Calculated properties

crystal	space group	system	method	remark	result
SnSb3Te6	Cm	sheet, 2 layers	SOGGA	-	work function 4.8 eV
GeAs2	-	neutral As vacancy (site 4 of 4) in a sheet, 48-atom cell	DFT-HSE06	-	ionization energy 5.5 eV
monoclinic Zr4Ta2NbVGe4	C2/m, #12	-	DFT-PBEsol	-	volume 18 Å³ per atom
hexagonal ordered VW0.5Mo0.5S4	P-6m2, #187	neutral interstitial W, vs. pure elements, 36 atoms/cell	DFT-PBEsol	doubtful: it includes the strain energy of another functional's geometry	formation energy 1.0 eV
tetragonal MgVO2	I4_1/amd, #141	Sr atom occupying a Mg lattice site, on 1 of 8 sublattice sites	DFT-PBEsol	doubtful	net spin moment of the cell 0.125 μB; largest spin moment on one atom 2.099 μB
CaY2Zn2	-	(100)-oriented slab, ~12 Å thick, indexed on the ordered crystal's axes	DFT-PBEsol	-	lattice constant a 3.715 Å; lattice constant b 8.196 Å; mean distance to the nearest neighbour 2.902 Å; height between the outermost atoms 10.03 Å
Bi3SbSeTe5	R3m	As substituting for Se, 1 in 4	r2SCAN+D3(BJ)	-	substitution energy 1.2 eV
monoclinic Ba4Ca2FeRuSe12	C2/m, #12	-	SOGGA	-	magnetic moment 0.2 μB per atom
tetragonal La2ScAg	P4mm, #99	(110) surface, film thickness 15.1 Å	DFT-PBEsol	-	surface energy 0.9 J/m²
trigonal ordered Cs1.5Rb0.5NaAs	P3m1, #156	(11-20) surface, film thickness 13.5 Å	DFT-r2SCAN	-	ionization energy 2.4 eV
trigonal TeP2O6F2	P-3, #147	-	SevenNet-0+D3(BJ) (machine-learned potential)	-	formation energy -2.0 eV per atom
Al3PAsSb	P1	Zn substituting for Al (site 6 of 6), 1 in 24	DFT-HSE06	-	calculated widest gap near the Fermi level 0.903 eV; calculated gap between filled and empty levels 0.000 eV